First-principles data

aqueous cleavage of the Sn-O bond of Sn(OH)3-OIn(OH)2(H2O) (a cluster model of an oxide of In, Ga, Zn or Sn, such as IGZO or ITO) by HCl, with 3 extra waters treated explicitly, 1 mol L⁻¹ preassembled etchant, metal first coordinates the incoming group by PBE0-D3(BJ)/SMD//B3LYP-D4 (remark: this method missed its lab check; includes the metal's uptake of water; the metal may hold too few waters; forms with a further bridge, which can be much lower, were left out) → free energy of the pre-reaction complex with respect to the isolated reactants at 25 °C -106.0 kJ/mol, relative Gibbs energy of TS1 (Sn-Cl formation, 25 °C, separated reactants taken as zero) -85.6 kJ/mol, relative Gibbs energy ΔG of the intermediate (bond uncleaved, incoming non-water group bound to the metal, 25 °C, separated reactants as zero) -126.6 kJ/mol, ΔG‡(TS2) with respect to the separated reactants for Sn–O bond scission at 25 °C -70.0 kJ/mol, Gibbs energy ΔG of the post-reactive complex relative to the reactants at infinite separation (25 °C) -88.6 kJ/mol
Si–O scission (cluster: Si(CH3)(OH)2-OSiH3, model for: low-k SiCOH, etchant: aq. F⁻), 3 additional explicit water molecules, 1 M etchant, associative mechanism by r2SCAN-D4/SMD//B3LYP-D4 (remark: this method missed its lab check) → free energy of the pre-reaction complex with respect to the isolated reactants at 25 °C 9.0 kJ/mol, relative Gibbs energy of TS1 (Si-F formation, 25 °C, separated reactants taken as zero) 56.4 kJ/mol, ΔG(separated reactants → intermediate adduct) at 25 °C 38.8 kJ/mol, ΔG‡(TS2) with respect to the separated reactants for Si–O bond scission at 25 °C 56.5 kJ/mol, Gibbs energy ΔG of the post-reactive complex relative to the reactants at infinite separation (25 °C) 17.8 kJ/mol
HF2⁻-induced Al–O cleavage of the anionic aluminum silicate cluster model [Al(OH)3-OSi(OH)3]⁻ in water, 3 extra explicit H2O, [etchant] = 1 M, incoming ligand coordinates to the metal first by ωB97M-V/SMD//B3LYP-D4 (remark: this method missed its lab check; continuum solvation is poor at so high a charge; includes the metal's uptake of water; the metal may hold too few waters; forms with a further bridge, which can be much lower, were left out) → free energy of the pre-reaction complex with respect to the isolated reactants at 25 °C 5.4 kJ/mol, relative Gibbs energy of TS1 (Al-F formation, 25 °C, separated reactants taken as zero) 30.9 kJ/mol, Gibbs free energy of the first intermediate (bond intact, new non-water ligand on the metal) relative to the separated reactants at 25 °C -26.7 kJ/mol, ΔG_TS2 relative to the free reactants (Al-F bond forming, T = 25 °C) -4.8 kJ/mol, second-intermediate free energy referenced to the free reactants (bond not yet broken, entering group other than water bonded to the metal, 25 °C) -25.0 kJ/mol, Gibbs free energy change from the isolated reactants to transition state 3 (aluminum–oxygen bond scission) at 25 °C 17.6 kJ/mol
the aqueous oxidation of the Si-Si bond of SiH(SiH3)2-SiH3 (a cluster model of silicon) by H2O2 with F⁻, 3 further explicit waters, etchant at 1 mol/L, its parts already together, multistep oxidation by ωB97M-V/SMD//B3LYP-D4 (remark: this method missed its lab check) → free energy of the pre-reaction complex with respect to the isolated reactants at 25 °C 19.3 kJ/mol, G(intermediate) − G(separated reactants) with the bond still intact at 25 °C 72.5 kJ/mol, Gibbs free energy of TS2 (Si–O formation, Si–Si and O–O cleavage, H transfer) relative to the separated reactants at 25 °C 107.3 kJ/mol, Gibbs energy ΔG of the post-reactive complex relative to the reactants at infinite separation (25 °C) -458.8 kJ/mol
the aqueous cleavage of the Si-O bond of Si(OSiH3)3-OH (a cluster model of SiO2) by NH2O⁻, 3 further explicit waters, etchant at 1 mol/L, associative path by r2SCAN-D4/SMD//B3LYP-D4 (remark: this method missed its lab check) → free energy of the pre-reaction complex with respect to the isolated reactants at 25 °C -24.4 kJ/mol, relative Gibbs energy of TS1 (Si-O formation, 25 °C, separated reactants taken as zero) 25.3 kJ/mol, relative free energy ΔG of the adduct IM1 at 25 °C (separated reactants taken as zero) -5.3 kJ/mol, ΔG_TS2 relative to the free reactants (Si-O bond forming, T = 25 °C) 38.9 kJ/mol, Gibbs free energy change from the separated reactants to the second intermediate, an adduct, at 25 °C 19.9 kJ/mol, relative Gibbs energy of TS3 (Si-O scission and H transfer, 25 °C, separated reactants = 0) 24.1 kJ/mol
H2O2-mediated oxidation of the silicon model compound SiH2(SiH3)–H at the Si–H bond in aqueous solution, 3 extra explicit waters, c(etchant) = 1 mol/L, oxidation in one step by r2SCAN-D4/SMD//B3LYP-D4 (remark: this method missed its lab check) → free energy of the pre-reaction complex with respect to the isolated reactants at 25 °C 29.0 kJ/mol, G(TS) − G(separated reactants) at 25 °C for forming Si-O and H-O while breaking Si-H and O-O 103.8 kJ/mol, Gibbs energy ΔG of the post-reactive complex relative to the reactants at infinite separation (25 °C) -389.9 kJ/mol
acidic Sn–O hydrolysis (cluster: Sn(OH)3-OSn(OH)3, model for: SnO2, etchant: aq. H3O⁺), no further explicit waters, etchant at 1 mol/L, hydrolysis by ωB97M-V/SMD//B3LYP-D4 (remark: this method missed its lab check; includes the metal's uptake of water; the metal may hold too few waters; with so few waters the separated reactants lie too high, so the etchant seems too reactive; forms with a further bridge, which can be much lower, were left out) → free energy of the pre-reaction complex with respect to the isolated reactants at 25 °C -60.6 kJ/mol, Gibbs energy of the transition state relative to the separated reactants (Sn-O breaks and H transfer, 25 °C) -9.8 kJ/mol, Gibbs energy ΔG of the post-reactive complex relative to the reactants at infinite separation (25 °C) -15.3 kJ/mol
the aqueous cleavage of the Si-O bond of Si(OH)F2-OSiH3 (a cluster model of SiO2) by HF2⁻, 3 further explicit waters, etchant at 1 mol/L, associative path by ωB97M-V/C-PCM//B3LYP-D4 (remark: this method missed its lab check) → free energy of the pre-reaction complex with respect to the isolated reactants at 25 °C 14.7 kJ/mol, relative Gibbs energy of TS1 (Si-F formation, 25 °C, separated reactants taken as zero) 29.8 kJ/mol, relative free energy ΔG of the adduct IM1 at 25 °C (separated reactants taken as zero) -5.1 kJ/mol, free energy of the second transition state (Si–F bond formation and hydrogen transfer) with respect to the isolated reactants at 25 °C 29.3 kJ/mol, Gibbs free energy change from the separated reactants to the second intermediate, an adduct, at 25 °C 17.4 kJ/mol, Gibbs energy ΔG at 25 °C of the third intermediate (an adduct) referenced to infinitely separated reactants -0.7 kJ/mol
the aqueous cleavage of the Zr-O bond of Zr(OH)3-OSi(OH)3 (a cluster model of a silicate of Zr) by OH⁻, 3 further explicit waters, etchant at 1 mol/L, hydrolysis by ωB97M-V/C-PCM//B3LYP-D4 (remark: this method missed its lab check; includes the metal's uptake of water; the metal may hold too few waters; forms with a further bridge, which can be much lower, were left out) → free energy of the pre-reaction complex with respect to the isolated reactants at 25 °C -110.0 kJ/mol, Gibbs free energy of activation for Zr–O bond cleavage at 25 °C relative to the separated reactants -55.1 kJ/mol, Gibbs energy ΔG of the post-reactive complex relative to the reactants at infinite separation (25 °C) -84.6 kJ/mol
cleavage of the Ge–Si bond by aqueous NH2O⁻ in the GeH2(SiH3)-SiH3 cluster model of SiGe, 3 extra explicit H2O, [etchant] = 1 M, direct route, no adduct by ωB97M-V/C-PCM//B3LYP-D4 (remark: this method missed its lab check) → free energy of the pre-reaction complex with respect to the isolated reactants at 25 °C 37.5 kJ/mol, ΔG(INT) relative to isolated reactants (bond cleaved, new group on central atom, T = 25 °C) 95.1 kJ/mol, free energy of the second transition state (Ge–O bond formation and hydrogen transfer) with respect to the isolated reactants at 25 °C 117.2 kJ/mol, Gibbs energy ΔG of the post-reactive complex relative to the reactants at infinite separation (25 °C) 24.1 kJ/mol
F⁻-induced Ge–H bond scission in the SiGe model cluster GeH(SiH3)F–H in water, 3 additional explicit water molecules, 1 M etchant, associative mechanism by LC-ωPBE-D3(BJ)/SMD//B3LYP-D4 (remark: this method missed its lab check) → free energy of the pre-reaction complex with respect to the isolated reactants at 25 °C 37.6 kJ/mol, free energy of activation from the separated reactants to the first transition state at 25 °C (Ge–O bond formation with 2 hydrogen transfers) 63.5 kJ/mol, ΔG(separated reactants → intermediate adduct) at 25 °C 37.7 kJ/mol, Gibbs energy of the second transition state relative to the separated reactants (Ge-F forms, Ge-H breaks and 2 H transfers, 25 °C) 147.6 kJ/mol, Gibbs energy ΔG of the post-reactive complex relative to the reactants at infinite separation (25 °C) 4.5 kJ/mol
breaking of the Si–O bond in the SiO2 model compound Si(OSiH3)(OH)2-OSiH3 by HF combined with HCl under aqueous conditions, 3 additional explicit water molecules, 1 M preassociated etchant, associative pathway by ωB97M-V/SMD//B3LYP-D4 (remark: this method missed its lab check) → free energy of the pre-reaction complex with respect to the isolated reactants at 25 °C 14.5 kJ/mol, free energy of activation from the separated reactants to the first transition state at 25 °C (Si–F bond formation with 3 hydrogen transfers) 58.9 kJ/mol, relative free energy ΔG of the adduct IM1 at 25 °C (separated reactants taken as zero) 20.9 kJ/mol, Gibbs free energy change from the separated reactants to the second intermediate, an adduct, at 25 °C 38.9 kJ/mol, Gibbs energy ΔG at 25 °C of the third intermediate (an adduct) referenced to infinitely separated reactants 34.4 kJ/mol, free energy of the Si–O bond-breaking transition state TS4 relative to the isolated reactants at 25 °C 35.0 kJ/mol
the aqueous cleavage of the Si-O bond of Si(CH3)3-OH (a cluster model of a low-k organosilicate) by HF, 3 further explicit waters, etchant at 1 mol/L, direct path with no adduct by DLPNO-CCSD(T)/CBS//B3LYP-D4 plus ωB97M-V/SMD solvation (remark: this method missed its lab check) → free energy of the pre-reaction complex with respect to the isolated reactants at 25 °C 27.0 kJ/mol, relative free energy of the TS (Si-F formation and Si-O cleavage, separated reactants = 0, 25 °C) 107.6 kJ/mol, Gibbs energy ΔG of the post-reactive complex relative to the reactants at infinite separation (25 °C) 1.0 kJ/mol
wet-chemical scission of the organosilicate low-k model compound Si(CH3)3–OSiH3 at its Si–O bond by HF combined with HCl in aqueous medium, 3 additional explicit water molecules, 1 M preassociated etchant, direct pathway without adduct formation by ωB97M-V/SMD//B3LYP-D4 (remark: this method missed its lab check) → free energy of the pre-reaction complex with respect to the isolated reactants at 25 °C 26.6 kJ/mol, ΔG(TS) vs. isolated reactants at 25 °C (Si–F formation, Si–O scission, 3 H transfers) 79.8 kJ/mol, Gibbs energy ΔG of the post-reactive complex relative to the reactants at infinite separation (25 °C) 11.9 kJ/mol
Si-O bond breaking by H2O, with assistance from H3PO4, in the water-solvated Si(OH)3-OSiF3 cluster model of SiO2, 3 additional explicit water molecules, 1 M etchant, associative mechanism by ωB97M-V/C-PCM//B3LYP-D4 (remark: this method missed its lab check) → free energy of the pre-reaction complex with respect to the isolated reactants at 25 °C 12.5 kJ/mol, relative Gibbs energy of TS1 (Si-O formation, 25 °C, separated reactants taken as zero) 59.6 kJ/mol, relative free energy ΔG of the adduct IM1 at 25 °C (separated reactants taken as zero) 59.2 kJ/mol, Gibbs free energy change from the separated reactants to the second intermediate, an adduct, at 25 °C 67.3 kJ/mol, relative Gibbs energy of TS3 (Si-O scission and H transfer, 25 °C, separated reactants = 0) 86.4 kJ/mol, Gibbs energy ΔG of the post-reactive complex relative to the reactants at infinite separation (25 °C) 44.3 kJ/mol
acidic Si–O hydrolysis (cluster: Si(OH)3-OSi(OH)F2, model for: SiO2, etchant: aq. H3O⁺), 3 additional explicit water molecules, 1 M etchant, associative mechanism by LC-ωPBE-D3(BJ)/SMD//B3LYP-D4 (remark: this method missed its lab check; probably too high, as the hydronium must stay beside the bond) → free energy of the pre-reaction complex with respect to the isolated reactants at 25 °C 26.6 kJ/mol, relative free energy ΔG of the adduct IM1 at 25 °C (separated reactants taken as zero) 70.2 kJ/mol, Gibbs free energy change from the separated reactants to the second intermediate, an adduct, at 25 °C 87.7 kJ/mol, Gibbs energy ΔG of the post-reactive complex relative to the reactants at infinite separation (25 °C) 46.6 kJ/mol